* β-silicon nitride (P63/m), pair made of silicon on the nitrogen site and silicon on the nitrogen site, charge -1, spin 1/2, on the N site with 3 Si at a mean 1.73 Å and the N site with 3 Si at a mean 1.73 Å, about C1 symmetry, nucleus: Si with 3 N at 1.73 Å and 1 Si at 2.19 Å, 3.81 Å from the atom with the most spin: HSE06 (remark: this charge is never the stable one; the isotropic part lacks core polarization) isotropic ²⁹Si hyperfine coupling a -36.9 MHz, axial ²⁹Si hyperfine coupling b (A∥ = a + 2b) -1.82 MHz
* surface reaction Al(CH3)2Cl* → Al(CH3)2* + Cl* on aluminum-terminated Al3Ti(110) precovered with 3.6 N(CH3)2/nm², supercell area of 1.4 nm²: r²SCAN+rVV10//rev-vdW-DF2 (remark: the same calculation in rev-vdW-DF2 missed its lab check on clean surfaces' barriers; an adsorbed state may be short-lived; the layer rearranges into a higher form than its reference, and a lower one may exist) activation barrier from the adsorbed reactant 0.39 eV
* elementary step Ir(acac)(CO)2(ads) → Ir(acac)(CO)(ads) + CO(ads) on NH-precovered Ir(111) (3.7 NH/nm²), 1.61 nm² cell, acac: acetylacetonate: optB88-vdW//rev-vdW-DF2 (remark: the same calculation in rev-vdW-DF2 missed its lab check on clean surfaces' barriers; the layer has a lower arrangement that the search missed; the search may have missed a lower arrangement of the layer) activation barrier from the adsorbed reactant 0.66 eV, energy of the transition state relative to the gas-phase reactant -2.01 eV, energy of the transition state less that on the clean surface, both relative to the gas 0.54 eV
* amorphous In-Ga-Zn oxide (In:Ga:Zn = 1:4:1), Ga atom (bonded to 5 O at 1.87 to 2.04 Å), defect-free, quenched sample 5: LAK on r²SCAN geometries (remark: such values missed their lab check; a learned potential made the glass) quadrupole coupling C_Q of ⁷¹Ga 4.6 MHz
* bare Ti(0001) surface, surface Ti atom (bonded to H and 9 Ti, and to 2 O and C of the adsorbate; 0.5 Å above the adsorbate-free surface's top heavy atom) beside reacted acetylacetone (enol) (split into C5H7O (on Ti), O (on Ti) and H (on Ti)), coverage 0.84 × 10¹⁴ cm⁻²: r²SCAN+rVV10 (remark: other products may be lower) bond length Ti-H 1.98 Å, shortest bond length Ti-Ti 2.77 Å, longest bond length Ti-Ti 3.15 Å, shortest bond length Ti-O (to the adsorbate) 1.91 Å, longest bond length Ti-O (to the adsorbate) 2.01 Å, bond length Ti-C (to the adsorbate) 2.68 Å
* an intermediate of the gas-phase ligand exchange W((CH3)3CN)2(N(CH3)2)2 + AlH3 → WH((CH3)3CN)2(N(CH3)2) + AlH2(N(CH3)2), singlet, with both the old and the new bonds: ωB97X-D3(BJ) W-N distance (bond that the reaction breaks) 2.17 Å, W-N Mayer bond order (bond that the reaction breaks) 0.57, Al-H distance (bond that the reaction breaks) 1.66 Å, Al-H Mayer bond order (bond that the reaction breaks) 0.61, W-H distance (bond that the reaction forms) 2.09 Å, W-H Mayer bond order (bond that the reaction forms) 0.31
* anosovite-type tantalum(V) nitride, gadolinium-on-tantalum substitution, 4c Wyckoff site, 6 N neighbors, mean distance 2.08 Å: r²SCAN (remark: this charge state isn't settled) distance from the Gd atom to its nearest neighbour, N (charge +2) 2.30 Å, displacement of the Gd atom from the lattice site (charge +2) 0.30 Å, distance from the Gd atom to its nearest neighbour, N (charge +1) 2.28 Å, displacement of the Gd atom from the lattice site (charge +1) 0.25 Å
* (OH + H)/Si0.5Ge0.5(100) (Si–OH and Ge–H on each dimer, alternate sides of the row), W atom (in F5W; bonded to 5 F, and to O of the surface) of the adsorbed product of the step O-H* + WF6 → O-WF5* + HF, coverage 0.82 × 10¹⁴ cm⁻²: r²SCAN on r²SCAN+rVV10 geometries (remark: one random arrangement of the alloy; the product may have lower forms) Bader charge of W (ground state) 3.31 e